{"compound": "BiSb5SeTe8", "space_group": "P1, triclinic", "system": "V_{Te}^{×} (site 3 of 8), cell size N_atoms = 30", "method": "evGW@r2SCAN", "computed widest band gap in the vicinity of the Fermi level [eV]": 0.484, "computed highest occupied to lowest unoccupied eigenvalue gap [eV]": 0.484}
{"compound": "indium sulfide", "space_group": "R-3c, rhombohedral", "system": "Ag_{In}, 1/16 substitution", "method": "DFT (r2SCAN)", "energy of substitution [eV]": 3.08}
{"compound": "AuSnBi2", "space_group": "P4/nmm, tetragonal", "system": "Sb_{Bi} (5-fold site), 1/16 substitution", "method": "WC", "density of states N(E) averaged over approximately E_F ± 0.4 eV [states/eV per atom]": 0.554}
{"compound": "AgIn3P2Se2", "space_group": "P-4m2, tetragonal", "system": "Tl_{In} (next to 4 P), 1/12 substitution", "method": "hybrid DFT (HSE06)", "computed widest band gap in the vicinity of the Fermi level [eV]": 0.837, "computed highest occupied to lowest unoccupied eigenvalue gap [eV]": 0.837}
{"compound": "W5Al", "space_group": "C2/m, monoclinic", "method": "SevenNet-0 (machine-learned potential)", "enthalpy of formation [eV atom⁻¹]": -0.07}
{"compound": "Ta3W2", "space_group": "I4/mmm, tetragonal", "system": "Nb_{W}, 1/10 substitution", "method": "hybrid DFT (HSE06)", "energy of substitution [eV]": 0.26}
{"compound": "HfZrTi2C2N2", "space_group": "C2/m, monoclinic", "method": "HISS", "computed E_gap [eV]": 0.00}
{"compound": "AsOF", "space_group": "P21", "system": "Se substituting for O, 12.5% Se", "method": "MS-B86bl", "computed widest band gap in the vicinity of the Fermi level [eV]": 3.492, "computed highest occupied to lowest unoccupied eigenvalue gap [eV]": 3.492}